{"compound": "amorphous In-Ga-Zn-O (In:Ga:Zn = 1:1:2)", "system": "In atom (neighbours O at 2.06, 2.07, 2.08, 2.17 and 2.23 Å; nearest metal Ga at 3.05 Å; 2.83 Å from the defect) at an O vacancy holding two H (charge +1; as two H on metals; the missing O was bonded to 1 In and 3 Zn; nearest metals Zn at 1.8 Å, Zn at 2.1 Å, In at 2.1 Å, Zn at 2.6 Å and Zn at 3.5 Å)", "method": "HSE06 on r2SCAN geometries", "remark": "a learned potential made the glass; this form is never the stable one in HSE06", "l = 0 component of the spin population in the atom's PAW augmentation sphere [electrons]": -0.001, "p-electron spin moment of the atom within its PAW sphere [electrons]": -0.001, "d-orbital spin population in the atom's PAW sphere [electrons]": 0.000}
{"compound": "amorphous InGaZnO4 with a low mass density of 5.53 g cm⁻³", "system": "H atom (neighbours Zn at 1.69 Å (which has 4 O), In at 2.43 Å (4 O); nearest O at 2.27 and 2.60 Å) with the most spin in its sphere at interstitial H (charge 0; as H on metal; nearest metals Zn at 1.7 Å, In at 2.4 Å, Zn at 2.7 Å, Zn at 3.0 Å and Zn at 3.8 Å)", "method": "HSE06 on r2SCAN geometries", "remark": "a learned potential made the glass; the structure isn't a minimum in HSE06; this form is never the stable one in HSE06", "l = 0 component of the spin population in the atom's PAW augmentation sphere [electrons]": 0.245}
{"compound": "amorphous Ga-Zn oxide (Ga:Zn = 5:1)", "system": "Ga atom (neighbours O at 1.82, 1.83 and 1.84 Å; nearest metal Ga at 2.80 Å; 1.68 Å from the defect) at an O vacancy holding one H (charge 0; as H on metal; the missing O was bonded to 2 Ga and 1 Zn; nearest metals Ga at 1.7 Å, Ga at 1.8 Å, Zn at 2.4 Å, Ga at 2.9 Å and Ga at 3.1 Å)", "method": "r2SCAN meta-GGA", "remark": "a learned potential made the glass; this form is never the stable one in HSE06", "l = 0 component of the spin population in the atom's PAW augmentation sphere [electrons]": 0.029, "p-electron spin moment of the atom within its PAW sphere [electrons]": 0.069, "d-orbital spin population in the atom's PAW sphere [electrons]": 0.021}
{"compound": "amorphous In-Ga-Zn-O (In:Ga:Zn = 1:2:1)", "system": "O atom (neighbours Ga at 1.85 Å (which has 3 O), In at 2.16 Å (4 O), In at 2.22 Å (5 O); 3.43 Å from the defect) at an O vacancy (charge +1; the missing O was bonded to 2 Ga and 1 Zn; nearest metals Zn at 1.8 Å, Ga at 1.8 Å, Ga at 2.9 Å, Ga at 3.2 Å and Ga at 3.2 Å)", "method": "HSE06 on r2SCAN geometries", "remark": "a learned potential made the glass; this form is never the stable one in HSE06", "l = 0 component of the spin population in the atom's PAW augmentation sphere [electrons]": 0.004, "p-electron spin moment of the atom within its PAW sphere [electrons]": 0.054}
{"compound": "amorphous In-Ga-Zn-O (In:Ga:Zn = 5:1:6)", "system": "In atom (neighbours O at 2.01, 2.06, 2.19, 2.20 and 2.40 Å; nearest metal In at 3.17 Å; 3.94 Å from the defect) at an O vacancy holding two H (charge +1; as one H on metal and a hydroxyl; the missing O was bonded to 2 In and 1 Ga; nearest metals Ga at 1.9 Å, In at 2.4 Å, In at 2.5 Å, Zn at 3.2 Å and Zn at 3.7 Å)", "method": "LAK on r2SCAN geometries", "remark": "a learned potential made the glass; this form is never the stable one in HSE06", "l = 0 component of the spin population in the atom's PAW augmentation sphere [electrons]": 0.002, "p-electron spin moment of the atom within its PAW sphere [electrons]": 0.001, "d-orbital spin population in the atom's PAW sphere [electrons]": 0.000}
{"compound": "non-crystalline Ga2O3", "system": "Ga atom (neighbours O at 1.89 and 1.92 Å; H at 1.58 Å; nearest metal Ga at 3.03 Å; 1.2 Å from the defect) with the most spin in its sphere at an O vacancy holding one H (charge 0; as H on metal; the missing O was bonded to 2 Ga; nearest metals Ga at 1.2 Å, Ga at 2.2 Å, Ga at 3.2 Å, Ga at 3.5 Å and Ga at 3.5 Å)", "method": "LAK on r2SCAN geometries", "remark": "a learned potential made the glass; this form is never the stable one in HSE06", "l = 0 component of the spin population in the atom's PAW augmentation sphere [electrons]": 0.081, "p-electron spin moment of the atom within its PAW sphere [electrons]": 0.147, "d-orbital spin population in the atom's PAW sphere [electrons]": 0.005}
{"compound": "amorphous In-Ga-Zn oxide (In:Ga:Zn = 1:3:6)", "system": "O atom (neighbours Ga at 1.89 Å (which has 5 O), Ga at 1.90 Å (3 O), In at 2.16 Å (6 O), Zn at 2.32 Å (5 O); 3.0 Å from the defect) at an O vacancy holding one H (charge 0; as H on metal; the missing O was bonded to 1 Ga and 2 Zn; nearest metals Ga at 1.7 Å, Zn at 1.8 Å, Zn at 2.2 Å, Zn at 2.6 Å and Ga at 3.2 Å)", "method": "r2SCAN meta-GGA", "remark": "a learned potential made the glass; this form is never the stable one in HSE06", "l = 0 component of the spin population in the atom's PAW augmentation sphere [electrons]": 0.004, "p-electron spin moment of the atom within its PAW sphere [electrons]": 0.032}
{"compound": "amorphous In-Ga-Zn oxide (In:Ga:Zn = 2:1:3)", "system": "Zn atom (neighbours O at 1.89, 1.95 and 1.99 Å; nearest metal In at 2.80 Å; 1.53 Å from the defect) at an O vacancy (charge +1; the missing O was bonded to 1 In and 2 Zn; nearest metals Zn at 1.5 Å, In at 2.0 Å, Zn at 2.6 Å, Zn at 3.3 Å and Zn at 3.4 Å)", "method": "LAK on r2SCAN geometries", "remark": "a learned potential made the glass; it may ionize in a larger cell; this form is never the stable one in HSE06", "l = 0 component of the spin population in the atom's PAW augmentation sphere [electrons]": 0.015, "p-electron spin moment of the atom within its PAW sphere [electrons]": 0.024, "d-orbital spin population in the atom's PAW sphere [electrons]": 0.017}
{"compound": "non-crystalline Ga-Zn oxide of metal composition Ga:Zn = 1:2", "system": "Ga atom (neighbours O at 1.87, 1.96, 2.00 and 2.21 Å; nearest metal Zn at 2.86 Å; 1.7 Å from the defect) with the most spin in its sphere at an O vacancy (charge +1; the missing O was bonded to 1 Ga and 2 Zn; nearest metals Ga at 1.7 Å, Zn at 1.9 Å, Zn at 2.3 Å, Ga at 3.0 Å and Ga at 3.5 Å)", "method": "HSE06 on r2SCAN geometries", "remark": "a learned potential made the glass; this form is never the stable one in HSE06", "l = 0 component of the spin population in the atom's PAW augmentation sphere [electrons]": 0.109, "p-electron spin moment of the atom within its PAW sphere [electrons]": 0.083, "d-orbital spin population in the atom's PAW sphere [electrons]": 0.008}
{"compound": "amorphous In-Ga oxide (In:Ga = 2:1)", "system": "Ga atom (neighbours O at 1.84, 1.85 and 1.87 Å; nearest metal Ga at 3.07 Å; 1.89 Å from the defect) with the most spin in its sphere at an O vacancy (charge +1; the missing O was bonded to 2 In and 2 Ga; nearest metals Ga at 1.8 Å, Ga at 1.9 Å, In at 2.6 Å, In at 2.9 Å and Ga at 3.4 Å)", "method": "LAK on r2SCAN geometries", "remark": "a learned potential made the glass; this form is never the stable one in HSE06", "l = 0 component of the spin population in the atom's PAW augmentation sphere [electrons]": 0.084, "p-electron spin moment of the atom within its PAW sphere [electrons]": 0.097, "d-orbital spin population in the atom's PAW sphere [electrons]": 0.009}
{"compound": "amorphous In-Ga-Zn oxide (In:Ga:Zn = 2:1:1)", "system": "In atom (neighbours O at 2.12, 2.13, 2.21, 2.25, 2.25 and 2.35 Å; nearest metal Zn at 2.87 Å; 4.93 Å from the defect) at an O vacancy (charge +1; the missing O was bonded to 1 In, 1 Ga and 1 Zn; nearest metals Ga at 1.8 Å, In at 2.3 Å, Zn at 2.6 Å, Ga at 3.4 Å and Zn at 3.5 Å)", "method": "HSE06 on r2SCAN geometries", "remark": "a learned potential made the glass; it may ionize in a larger cell; this form is never the stable one in HSE06", "l = 0 component of the spin population in the atom's PAW augmentation sphere [electrons]": 0.004, "p-electron spin moment of the atom within its PAW sphere [electrons]": 0.002, "d-orbital spin population in the atom's PAW sphere [electrons]": 0.001}
{"compound": "non-crystalline In-Zn oxide of metal composition In:Zn = 1:3", "system": "Zn atom (neighbours O at 2.00, 2.00, 2.02 and 2.06 Å; H at 1.84 Å; nearest metal Zn at 2.85 Å; 1.84 Å from the defect) at interstitial H (charge 0; as H on metal; nearest metals Zn at 1.7 Å, Zn at 1.8 Å, Zn at 2.8 Å, Zn at 2.9 Å and In at 2.9 Å)", "method": "r2SCAN meta-GGA", "remark": "a learned potential made the glass; the structure isn't a minimum in HSE06; this form is never the stable one in HSE06", "l = 0 component of the spin population in the atom's PAW augmentation sphere [electrons]": -0.005, "p-electron spin moment of the atom within its PAW sphere [electrons]": 0.001, "d-orbital spin population in the atom's PAW sphere [electrons]": 0.045}